K2PdO2 (space group Immm), (110) surface; r²SCAN+rVV10; surface energy: 0.64 J/m²
Sr₂InN (space group Cmcm, No. 63), (041) surface plane; r²SCAN+rVV10; surface energy: 0.79 J/m²
anti-K2NiF4-type K₄OBr₂, (110) surface plane; rev-vdW-DF2; surface energy: 0.26 J/m²
YGeBr₂Cl₃ (space group P2₁/m, No. 11), (010) surface plane; r²SCAN+D4; surface energy: 0.18 J/m²
BaLuSnSe (space group Cmcm, No. 63), (010) surface plane; r2SCAN meta-GGA; surface energy: 0.31 J/m²
Yb2MgSi2 (space group P4/mbm), (221) surface; r²SCAN+rVV10; surface energy: 1.42 J/m²
ScCu2Al (space group Fm-3m), (111) surface; r²SCAN+rVV10; surface energy: 1.89 J/m²
Ca₅HO₄ (space group I4/m, No. 87), (001) surface plane; r²SCAN+rVV10; surface energy: 0.51 J/m²
cubic antiperovskite Ba₃BiN, (100) surface plane; r²SCAN+rVV10; surface energy: 0.70 J/m²
Rh₃P₂ (space group P-4m2, No. 115), (100) surface plane; r2SCAN meta-GGA; surface energy: 1.61 J/m²
Li₂CdPb (space group F-43m, No. 216), (331) surface plane; r2SCAN meta-GGA; surface energy: 0.49 J/m²
La₃CuGeSe₇ (space group P6₃, No. 173), (10-10) surface plane; r2SCAN meta-GGA; surface energy: 0.57 J/m²
Ra(OH)₂ (space group C2, No. 5), (101) surface plane; r²SCAN+rVV10; surface energy: 0.23 J/m²
KSc₂F₇ (space group Cmmm, No. 65), (100) surface plane; r2SCAN meta-GGA; surface energy: 0.38 J/m²
AcCuSi (space group P6₃/mmc, No. 194), (10-12) surface plane; r2SCAN meta-GGA; surface energy: 0.99 J/m²
NaSrPd4 (space group Cmmm), (010) surface; DFT-LDA; surface energy: 0.90 J/m²
KBaAs (space group F-43m), (110) surface; r²SCAN+rVV10; surface energy: 0.48 J/m²
LuIr2Ge2 (space group I4/mmm), (001) surface, another cut; r²SCAN+rVV10; surface energy: 1.47 J/m²
La₄Cu₂S₃ (space group P-3m1, No. 164), (01-11) surface plane; DFT (PBE); surface energy: 0.87 J/m²
BaIr₂P₂ (space group I4/mmm, No. 139), (001) surface plane; DFT (PBE); surface energy: 0.55 J/m²
LaCu₂B₂C (space group I4/mmm, No. 139), (101) surface plane; r2SCAN meta-GGA; surface energy: 1.43 J/m²
LiPtIn2 (space group Fm-3m), (111) surface; r2SCAN meta-GGA; surface energy: 0.77 J/m²
Cs₂BaAu₃Sn₂ (space group R-3m, No. 166), (0001) surface plane; DFT (PBE); surface energy: 0.28 J/m²
CsIrPtSb₂ (space group I-4m2, No. 119), (001) surface plane; r²SCAN+rVV10; surface energy: 0.40 J/m²
Co₂P (space group Fm-3m, No. 225), (110) surface plane, spin-unpolarized; DFT (PBE); surface energy: 2.06 J/m²
Sr₂Pb₂Ti₃O₁₀ (space group Fmm2, No. 42), (100) surface plane; r²SCAN+rVV10; surface energy: 0.41 J/m²
Rh3B2Bi (space group P-6m2), (0001) surface; r²SCAN+rVV10; surface energy: 1.00 J/m²
Pd₄P (space group P-42₁c, No. 114), (102) surface plane; r2SCAN meta-GGA; surface energy: 1.42 J/m²
Rb4Zr6SbTe11 (space group Pm), (001) surface, another cut; r2SCAN meta-GGA; surface energy: 0.43 J/m²
ThRuB₂ (space group Pnma, No. 62), (100) surface plane; DFT (PBE); surface energy: 2.17 J/m²
AcMgSi (space group P6₃/mmc, No. 194), (0001) surface plane; r2SCAN meta-GGA; surface energy: 0.80 J/m²
OsAl (space group Pm-3m), (100) surface; DFT (PBE); surface energy: 2.68 J/m²